DFT results

compound, space group, system, theory, remark, formation energy [eV/atom]
ordered GaP0.25Sb0.75, Pmm2, -, DFT (LDA), -, -0.19
SnCuO2, -, isolated sheet, PBE+D3, doubtful: it includes the strain energy of another functional's geometry, -0.71
ordered Sc0.5Al0.5N, P-3m1, -, DFT (LDA), -, -2.16
BiVAs2Cl2, Pm, -, PBE+D3(BJ), -, -0.38